First-principles data

DFT-r2SCAN predicts that an In atom (bonded to 6 O; 3.39 Å from the defect) at an O vacancy holding one H (charge +1; as H on metal; the missing O was bonded to 2 Ga and 1 Zn; nearest metals Ga at 1.8 Å, Zn at 2.0 Å, Ga at 2.8 Å, In at 2.9 Å and In at 3.4 Å) in non-crystalline InGaZnO$_{4}$ (remark: not checked against measurements; a learned potential made the glass; includes a lasting rearrangement of the glass; without the cell's charged background, about 0.2 eV higher per unit of positive charge; with the core hole its sign may differ) has an In 1s binding energy shift without final-state effects, relative to the In average in the defect-free film of 0.18 eV and an In 1s binding energy shift in the initial-state approximation, relative to the same atom without the defect of 0.09 eV. PBEsol + dilute-defect thermodynamics gives tetragonal Al$_{3}$Nb intermetallic [I4/mmm, No. 139] (off-stoichiometric, +0.2 at.% Al, Strukturbericht D0_22) (remark: the same calculation in r2SCAN missed its lab check on diffusion in compounds; a lower path may exist) an effective diffusion activation energy parallel to c at 300 °C, divacancy mechanism, including formation and migration terms of 5.73 eV. ωB97M-V//ωB97X-D3(BJ) predicts that the gas-phase reaction Ti(N(CH3)2)4 + C6H5OH → Ti(OC6H5)(N(CH3)2)3 + HN(CH3)2 (second reactant: a molecular model of a phenolic hydroxyl; surface modeled: an oxidised carbon mask, or a resist) (remark: not checked against measurements) has an activation enthalpy ΔH‡ at 298 K for the singlet pathway from isolated reactants of -21.7 kJ mol⁻¹. PBEsol ΔSCF on r2SCAN+rVV10 geometries gives a Si atom (bonded to 2 N and 2 C) of intact adsorbed SiMe2(NMe2)2 on amorphous Al2O3 with 7.2 OH per nm² (coverage 0.90 per nm²) (remark: not checked against measurements; one small patch, and a learned potential made the glass; the surface is metastable, as it has a lower form) a Si 2p3/2 BE shift vs. Si bonded to 2 N and 2 C in Me2Si(NMe2)2(g) of 0.92 eV. DFT-PBEsol gives polar orthorhombic ZrO$_{2}$ (space group Pca2_1) with 6.25% of the cations replaced by La and 6.25% by Nb (relaxed lattice parameters and positions (zero stress), one Zr$_{28}$La$_{2}$Nb$_{2}$O$_{64}$ SQS, no configurational averaging) (remark: not checked against measurements) an a-axis length of 5.278 Å, a unit-cell edge b of 5.086 Å and a unit-cell edge c of 5.104 Å. r2SCAN+rVV10 gives HfCl4 adsorbed on fluorinated MgO(111), with 13.1 bridging F per nm² (coverage 1.09 per nm², intact) (remark: not checked against measurements) an E$_{ads}$ (negative for stable adsorption) of -0.38 eV. DFT-HSE06 predicts that a substitutional nitrogen impurity (N_O) in amorphous In-Ga-Zn-O of composition In:Ga:Zn = 2:3:1 (3-fold O site, pre-defect distances 1.83/1.87 Å to Ga and 2.16 Å to In) (remark: a learned potential made the glass; not checked against measurements, and a related check on crystals missed; one site in one model) has a ΔE for filling V_O with ½N$_{2}$ (q = 0 → -1, E$_{F}$ = E$_{CBM}$, negative if favorable) of -0.23 eV and a ΔE for filling V_O with ½N$_{2}$ (q = +2 → -1, E$_{F}$ = E$_{CBM}$, negative if favorable) of -0.23 eV. DFT-HSE06 gives C$_{\mathrm{i}}$ in m-ZrO$_{2}$ (charge -1, spin 1/2, about C1 symmetry, nucleus: O with 4 Zr at 2.13 to 2.34 Å, 2.62 Å from the atom with the most spin) (remark: this charge is never the stable one) an isotropic ¹⁷O hyperfine constant A$_{iso}$ of -4.96 MHz, an anisotropic ¹⁷O hyperfine coupling constant b (A∥ = a + 2b) of -2.98 MHz, a ¹⁷O quadrupolar coupling constant C$_{Q}$ of -0.58 MHz, an asymmetry parameter η of 0.67, a Voronoi spin population of the atom of 0.020 electrons and an atomic s spin population ρ$_{s}$ (PAW sphere) of 0.001 electrons. LC-ωPBE-D3(BJ)/SMD//B3LYP-D4 predicts that the aqueous cleavage of the Hf-O bond of Hf(OH)3-OZr(OH)3 (a cluster model of doped or mixed HfO2) by HF with H3O⁺ (3 additional explicit water molecules, 1 M preassociated etchant, incoming ligand binds to the metal first) (remark: this method missed its lab check; another path, with a much lower barrier, may be taken instead; the metal has fewer neighbors than in many solids, so may react far more easily than its film; the metal may hold too few waters; ωB97M-V's barriers on metals are below measured ones; forms with a further bridge, which can be much lower, were left out) has a ΔG‡(25 °C, largest rise from reactants or any earlier minimum) of 72.5 kJ mol⁻¹ and a log10 k (Eyring, per bond, k in s⁻¹, 25 °C, 1 M preassociated etchant) of 0.1. RPBE on rescaled PBEsol geometries predicts that a freestanding 0.8-nm-thick (110)-oriented thin film of cubic CoAl intermetallic [Pm$\bar{3}$m, No. 221] (slab of 4 atomic layers, ordered Cl adlayer (8.9 atoms/nm²) on the top surface) has an electronic density of states D(E$_{F}$) per atom of the conducting material of 0.802 states/(eV atom). ωB97M-V/SMD//B3LYP-D4 predicts that the NH$_{3}$-aided aqueous reaction of water with the In$_{2}$O$_{3}$ model cluster In(OH)$_{2}$(H$_{2}$O)-OIn(OH)$_{2}$(H$_{2}$O) that breaks the In–O bond (with 3 extra water molecules treated explicitly, 1 mol L⁻¹ etchant, via hydrolysis) (remark: this method missed its lab check; the change with temperature is unreliable; the metal has fewer neighbors than in many solids, so may react far more easily than its film; the metal may hold too few waters; ωB97M-V's barriers on metals are below measured ones; forms with a further bridge, which can be much lower, were left out) has a ΔG‡(80 °C, largest rise from reactants or any earlier minimum) of 37.9 kJ mol⁻¹ and a decadic logarithm of the Eyring–Polanyi rate per bond in s⁻¹ at 80 °C with etchant at 1 mol dm⁻³ of 7.3. CCSD(T)//ωB97X-D3(BJ) gives the Br⁻ + Al channel in DEA to gaseous AlBr (remark: not checked against measurements) a thermodynamic threshold energy at 0 K of 1.20 eV. r2SCAN+rVV10//rev-vdW-DF2 gives TaCl$_{4}$ adsorbed on (10$\bar{1}$1)-oriented ε-TaN terminated by nitrogen atoms (remark: the same calculation in rev-vdW-DF2 missed its lab check on binding energies) a Gibbs free energy change on adsorption (harmonic) at 200 °C and 10 Pa of -3.93 eV, a Gibbs free energy change on adsorption (harmonic) at 300 °C and 10 Pa of -3.64 eV and a Gibbs free energy change on adsorption (harmonic) at 400 °C and 10 Pa of -3.35 eV. r2SCAN+rVV10 on r2SCAN geometries predicts that an extra Cu atom in densified amorphous SiO2 (charge -1, Fermi level at mid-gap, mean over cells' lowest sites) (remark: not checked against measurements; the glass is a bond-switching model) has a solution energy relative to bulk Cu of 3.90 eV and a solution energy relative to an isolated Cu atom of -0.23 eV. CCSD(T)//ωB97X-D3(BJ) predicts that dissociative electron attachment to gas-phase SiCl$_{2}$(NH$_{2}$) producing SiCl$_{2}$⁻ and NH$_{2}$ (remark: not checked against measurements) has a thermodynamic threshold energy at 0 K of 1.56 eV. DFT-HSE06 gives polar orthorhombic (Pca21) ZrO2 with N on 3.12% of the anion sites and H on 3.12% of the anion sites (no external stress, supercell composition Zr$_{32}$O$_{60}$N$_{2}$H$_{2}$) (remark: not checked against measurements) an isotropic aggregate bulk modulus, (K$_{V}$ + K$_{R}$)/2 of 211 GPa and a modulus of rigidity (Hill average) of 106 GPa. CCSD(T)//ωB97X-D3(BJ) predicts that the gas-phase ion-pair formation e⁻ + GeH2(NH2)2 → GeH2(NH2)⁺ + NH2⁻ + e⁻ (remark: not checked against measurements) has a thermodynamic threshold energy at 0 K of 9.72 eV. r2SCAN-D4//PBE0-D3(BJ) gives the gas-phase reaction BCl2(OEt) → BCl2(OH) + C2H4 (remark: not checked against measurements) a ΔH(298 K) of reaction of 68.9 kJ mol⁻¹. r2SCAN+rVV10 gives Nd-doped, O-deficient tetragonal ZrO$_{2}$ (P42/nmc) with Nd on 12.5% of cation sites and compensating vacancies on 3.12% of O sites (relaxed lattice parameters and positions (zero stress), one Zr$_{28}$Nd$_{4}$O$_{62}$ SQS, no configurational averaging) a Q$_{Bader}$(Nd), mean of 2.22 e, a Q$_{Bader}$(Zr), mean of 2.69 e and a Q$_{Bader}$(O), mean of -1.36 e. DFT-r2SCAN gives interstitial N at the 30° Shockley partial in Ge [Fd-3m] (Burgers vector 1/6⟨112⟩, line along ⟨110⟩, glide plane (111), core structure: glide set, with its core atoms paired along the line, one defect per 16.1 Å of line) a distance between N and its closest neighboring atom at the core, charge -1 of 1.86 Å, a Löwdin charge on N at the dislocation core in charge state -1 of -0.79 e, a distance of the lowest-energy site from the dislocation core centre, charge state -1 of 1.8 Å and an excess Voronoi volume of its most stable site in the clean dislocation core, for charge state -1 of 2.6 %. transition-state theory on r2SCAN+rVV10 (no better than guessing on published processes) gives the initial uptake of AsH3 with no inhibitor on bare Si(100), with buckled dimers (p(2×2)) versus dried amorphous SiO2, with strained, exposed Si and 1.4 free OH per nm² (precursor at 10 Pa) (remark: this method missed its lab check on sticking probabilities; first steps on ideal surfaces, not a film's selectivity; one patch of a glass that a learned potential made; the slab has a lower form; this approach missed its lab check on selectivity) a log10 of the uptake rate on bare Si over that on dried SiO2 (400 °C) of 8.3 and a log10 of the uptake rate on bare Si over that on dried SiO2 (500 °C) of 7.4. HSE06 on r2SCAN geometries predicts that a Zn atom (bonded to 4 O; 2.62 Å from the defect) at interstitial H (charge -1; as a hydroxyl; nearest metals In at 2.4 Å, In at 2.6 Å, Zn at 2.6 Å, In at 2.6 Å and In at 3.3 Å) in amorphous In-Ga-Zn oxide (In:Ga:Zn = 2:1:1) (remark: such values missed their lab check; a learned potential made the glass; it may ionize in a larger cell; metals trap two of the electrons, and in HSE06 such forms are almost never as stable as charge +1; the sign means little, as η is near 1) has a ⁶⁷Zn quadrupolar coupling constant C_Q of -17.3 MHz. r2SCAN+rVV10 gives a surface O atom (bonded to H and Si, and to In of the adsorbate; 3.4 Å below the adsorbate-free surface's top heavy atom) beside intact adsorbed InMe3 on α-cristobalite SiO2(101) with 2.4 OSiMe3 and 2.4 OH per nm² (coverage 0.61 per nm²) (remark: one of several forms of this termination) an interatomic distance between bonded O and H atoms of 0.97 Å, an interatomic distance between bonded O and Si atoms of 1.65 Å and an O(surface)-In(adsorbate) bond distance of 2.42 Å. harmonic transition-state theory on r2SCAN+rVV10//rev-vdW-DF2 gives the reaction Si(CH3)2(N(CH3)2)* → N(CH3)2* + Si(CH3)2* on W(110) (remark: the same calculation in rev-vdW-DF2 missed its lab check on barriers) a lg(k$_{fwd}$/s⁻¹) at 200 °C of 6.4, a lg(k$_{fwd}$/s⁻¹) at 300 °C of 7.7, a lg(k$_{fwd}$/s⁻¹) at 400 °C of 8.6 and a log10 k$_{b}$ (s⁻¹ per site, unit coverages) at 300 °C of 4.6. HSE06+D3(BJ) predicts that V_S near the a-Al$_{2}$O$_{3}$/1L-MoS$_{2}$ interface (z = 1.5 Å into the ML MoS$_{2}$ from interface 2, site with 3 Mo nearest neighbours) (remark: one site in one model; this method missed its lab check) has a vertical level above valence band of monolayer MoS2 (charge +1 to 0) of 0.34 eV, an E(q = 0, geometry of q = +1) − E(q = 0, relaxed geometry) of 0.21 eV and a mass-weighted atomic displacement on charge capture or emission, ΔQ (+1/0) of 5.8 amu^½ Å. ωB97M-V//ωB97X-D3(BJ) predicts that the gas-phase dissociation ZnF(OH) → Zn(OH) + F (remark: not checked against measurements) has a BDE at 0 K of 5.25 eV. RPBE//rev-vdW-DF2 predicts that AlH2(dmap) adsorbed on Al-terminated θ-CuAl2(001) (dmap: 1-dimethylamino-2-propoxide) (remark: the same calculation in rev-vdW-DF2 missed its lab check) has an adsorption energy (negative values indicate binding) of -1.16 eV and a ΔE$_{f}$ (vs. Al(s), CH$_{4}$(g), H$_{2}$O(g), NH$_{3}$(g), H$_{2}$(g)) of 3.93 eV. DFT-r2SCAN predicts that wurtzite Al0.67Sc0.33N with La on 16.7% of the cation sites (stress-free, one quasi-random Al24Sc16La8N48 cell) (remark: the same calculation in r2SCAN+rVV10 missed its lab check) has an electromechanical coupling factor kt² of 12.0 %. HSE06 (relaxed in HSE06) predicts that self-trapped holes (peroxide, charge state +2) in amorphous In-Zn-O (In:Zn = 2:1) (on atoms within a few Å of an O site at the top of the valence band, originally bonded to Zn at 1.91 Å, Zn at 2.13 Å, In at 2.14 Å, In at 2.18 Å) (remark: a learned potential made the glass; not checked against measurements, and a related check on crystals missed; one site in one model; includes a lasting rearrangement of the glass) has an effective correlation energy U_eff of -1.15 eV. HISS gives self-trapped holes (a peroxide at charge +2) in amorphous In-Ga-Zn oxide (In:Ga:Zn = 3:1:2) (on atoms within a few Å of an O site at the top of the valence band, originally bonded to Zn at 1.86 Å, Zn at 1.92 Å, Zn at 1.96 Å) (remark: a learned potential made the glass; not checked against measurements, and a related check on crystals missed; one site in one model) a (2+/0) thermodynamic transition level below the conduction band edge of 1.65 eV and a (2+/0) thermodynamic transition level above the valence band edge of 1.53 eV. r2SCAN+rVV10//rev-vdW-DF2 predicts that the sublimation 1/2 Al2(tBu)2(NEtMe)2Cl2(s) → AlC7ClH17N(g) (molecular crystal, space group P-421c, 4 formula units per primitive cell) (remark: the same calculation in rev-vdW-DF2 missed its lab check on differences between like compounds) has a magnitude of the static lattice energy (vibrations neglected) of 193.4 kJ mol⁻¹ and a sublimation enthalpy at 298 K from the static energy with a −2RT correction of 188.4 kJ mol⁻¹. r2SCAN on r2SCAN+rVV10 geometries gives a surface Cu atom (bonded to 9 Cu, and to Cl and Ta of the adsorbate; 0.1 Å above the adsorbate-free surface's top heavy atom) beside intact adsorbed TaCl5 on bare Cu(111) (coverage 1.14 per nm²) a ground-state QTAIM charge of Cu of 0.07 e and a QTAIM charge of Cu in the presence of the core hole, including the hole's charge of 0.58 e.